Calculations on ordered LiNbSe1.5S0.5 (P3m1) (uniaxial strain ∥ [11-20]: +3%) with r²SCAN (remark: without LO-TO splitting) yield a top zone-centre optical mode of 411 cm⁻¹.
With PET-OMAD-S (machine-learned potential), we obtain for ZrTiPt2Si2 (P-4m2) a polycrystalline shear modulus in the Voigt-Reuss-Hill approximation of 65.37 GPa, a Hill-averaged Young's modulus of 173.8 GPa, a C11 of 268.1 GPa, a C12 of 106.9 GPa, a C13 of 135.2 GPa and a C33 of 236.9 GPa.
Calculations on CdInGaSiO6 (R3) with GGA-PBEsol yield a K0 of 188 GPa.
Calculations on In3PAs2 (Pmm2) with r²SCAN yield a volume of 27.5 Å³ per atom.
With SCAN, we obtain for CdHgZnTe3 (Imm2) a theoretical minimum direct band gap of 0.328 eV.
Calculations on Cs2SCl6 (Fm-3m) with WC yield a volume of 29.4 Å³ per atom.
Calculations on Pd2B (C2/m) with RPA@r2SCAN yield a ΔHf of -0.16 eV atom⁻¹.
Calculations on Co4AlGa2Ge (Pmmm) with PET-OMat-S (machine-learned potential) yield a polycrystalline shear modulus in the Voigt-Reuss-Hill approximation of 49.98 GPa, a Hill-averaged Young's modulus of 136.1 GPa, an ω_max(Γ) of the simulation cell of 334.0 cm⁻¹, a ν_VRH of 0.361, a polycrystalline longitudinal elastic wave velocity vl of 5.290 km/s and an isotropic aggregate VS of 2.465 km/s.
Calculations on ordered Hg0.25Cd0.75Se0.25Te0.75 (P3m1) with Stillinger-Weber (force field) yield a C44 of 18.31 GPa, a ν_VRH of 0.304, a polycrystalline longitudinal elastic wave velocity vl of 3.349 km/s, an isotropic aggregate VS of 1.777 km/s and an elastic-constant Debye temperature TD of 185.7 K.
Calculations on Cd2HgSeTe2 (Cm) (strained +2.25% in shear between [001] and [010]) with HSE yield a theoretical minimum direct band gap of 0.823 eV, an E_strain of 1.156 meV atom⁻¹ and a shear stress τ of 0.496 GPa.
Calculations on wurtzite AlAs (P63mc) (-2.4% uniaxial strain along [0001]) with PET-MAD-S 1.6 (machine-learned potential) yield an E_strain of 5.903 meV atom⁻¹ and an axial stress under uniaxial loading (tensile positive) of -3.411 GPa.
Calculations on ordered CoAl0.75Ga0.25Ge (I4mm) with PET-OMat-S (machine-learned potential) yield a wavenumber of the lowest-lying optical phonon at the Brillouin zone centre (negative if imaginary) of 103.3 cm⁻¹.
With r²SCAN, we obtain for Al3AsSb2 (P-4m2) a wavenumber of the lowest-lying optical phonon at the Brillouin zone centre (negative if imaginary) of 51.98 cm⁻¹, a κl,avg (300 K) of 37.98 W/(m K), a κL perpendicular to c at room temperature of 43.37 W/(m K), a κph ∥ c at room temperature of 27.19 W/(m K) and an isotopically pure lattice thermal conductivity κ_pure at room temperature, averaged over x, y and z of 39.08 W/(m K).
With GGA-PBEsol, we obtain for Ti8Hg (I4/mmm) a K0 of 118 GPa.
Calculations on Sr2TiZrO6 (C2/m) with r²SCAN yield a theoretical band gap of 3.08 eV.
With MACE-MPA-0 (machine-learned potential), we obtain for Au3ZnAl2 (P4/mmm) a volume of 16.4 Å³ per atom.
With MACE-MPA-0 (machine-learned potential), we obtain for Na2BaO2 (P-3m1) a wavenumber of the lowest-lying optical phonon at the Brillouin zone centre (negative if imaginary) of 100.3 cm⁻¹.
Calculations on Ca3Cd2Cu2As4 (P-3m1) with r²SCAN yield a length of lattice vector a of 4.263 Å, a unit-cell parameter c of 15.14 Å, a D_calc of 5.378 g/cm^3, an average nearest-neighbor distance ⟨dNN⟩ of 2.692 Å, a shortest Cd–X distance (X in the first shell) of 2.653 Å and a longest Cd–neighbour distance in the first coordination sphere of 3.110 Å.
Calculations on wurtzite MgTe (P63mc) (+1.5% biaxial strain in the (0001) plane) with HSE12s yield a theoretical minimum direct band gap of 3.155 eV, an E_strain of 3.042 meV atom⁻¹ and a mean biaxial stress (tension positive) of 0.969 GPa. Experimentally, unstrained MgTe (β, wurtzite, P63mc) has a band gap of 3.49 eV (direct).
With PET-MAD-S 1.6 (machine-learned potential), we obtain for Cu3Al5 (Pmm2) a ΔHf of -0.09 eV atom⁻¹.
Calculations on LaYRu4 (F-43m) with PBEsol+SOC yield a theoretical band gap of 0.00 eV.
With GGA-PBEsol, we obtain for Ta3Ag2Au (C2/m) a D_calc of 15.65 g/cm^3, an average nearest-neighbor distance ⟨dNN⟩ of 2.823 Å, a length of lattice vector a of 9.353 Å, a b-axis lattice constant of 3.994 Å, a unit-cell parameter c of 5.821 Å and an angle β between the conventional lattice vectors a and c of 111.2 °.
Calculations on MnZn3Te4 (P-42m) (-0.8% biaxial strain in the (110) plane) with GGA-PBEsol yield a magnetic moment per atom of 0.00 Bohr magnetons per atom.
With GGA-PBEsol, we obtain for HgGa4P4Se (R3m) a theoretical band gap of 0.75 eV.